Task: estimate the SevenNet-l3i5 (machine-learned potential) result for Au<sub>4</sub>NiY<sub>5</sub> [P4/mmm].
Answer: atomic volume 22.9 Å^3/atom

Task: estimate the PBEsol result for AlCd<sub>2</sub>Ir<sub>2</sub>Sn<sub>3</sub> [Cm].
Answer: atomic volume 19.6 Å^3/atom

Q: What does r²SCAN give for GaLiPtZr [F-43m] (remark: doubtful)?
A: The hole effective mass (harmonic mean over directions) is 0.717 m_0.

Q: What does PBEsol+D3(BJ) give for a substitutional Zn impurity at the Si site in gamma-magnesium orthosilicate (1 in every 8 substituted) (remark: doubtful: it includes the strain energy of another functional's geometry)?
A: The substitution energy is 8.58 eV.

Q: What does r²SCAN give for the (100) surface of ThIrSi3 [I4mm] (4.2 Å film)?
A: The surface formation energy is 1.44 J/m^2.

Q: What does PBEsol give for HfMo<sub>3</sub>V<sub>8</sub> [P3m1]?
A: The atomic volume is 14.3 Å^3/atom.

Q: What does HSE06 give for the (11-20) surface of AlNbCN [P3m1] (8.1 Å film)?
A: The density of states N(E) averaged over approximately E<sub>F</sub> ± 0.2 eV is 0.148 states/eV per atom.

Q: What does PBEsol give for a substitutional B impurity at the Si site (site 1 of 2) in pseudowollastonite-type strontium metasilicate (1 in every 6 substituted)?
A: The calculated maximum gap around the Fermi energy is 4.064 eV and the calculated energy gap between occupied and unoccupied states is 0.466 eV.

Task: estimate the TPSS result for a two-dimensional (2D) nanosheet of Al<sub>3</sub>GaIn<sub>4</sub>S<sub>6</sub>Se<sub>2</sub>.
Answer: m<sub>e</sub>* 0.33 m_0

Q: What does PET-MAD-S 1.6 (machine-learned potential) give for Li2CaMgBr6 [R3]?
A: The atomic volume is 26.0 Å^3/atom.

Task: estimate the PBEsol result for O substituting for S in In2GeSTe2 [I4mm] (1 in 5).
Answer: substitution energy -0.94 eV

Q: What does PET-MAD-S 1.6+D3(BJ) (machine-learned potential) give for FrK2H3 [P-3m1]?
A: The G<sub>VRH</sub> is 10.44 GPa, the Hill-averaged Young's modulus is 25.57 GPa, the c<sub>11</sub> is 28.88 GPa, the c<sub>12</sub> is 8.21 GPa, the c<sub>13</sub> is 9.92 GPa and the c<sub>33</sub> is 25.19 GPa.

Task: estimate the LDA result for a substitutional As impurity at the Se site in Pb<sub>4</sub>SSe<sub>2</sub>Te [Cmmm] (1 in every 8 substituted) (remark: doubtful: it includes the strain energy of another functional's geometry).
Answer: substitution energy 1.39 eV

Task: estimate the r²SCAN result for a film with its surfaces parallel to the (100) planes of NbNi<sub>8</sub> (approximately 11 Å thick, {110} in cubic notation).
Answer: calculated energy gap 0.00 eV

Task: estimate the r²SCAN result for neutral Zr on the Al site in cubic zirconium trialuminide (Al-rich case, periodic cell with 32 atoms).
Answer: formation energy 2.57 eV

Task: estimate the PBEsol result for KSTl [P2<sub>1</sub>/m].
Answer: atomic volume 30.6 Å^3/atom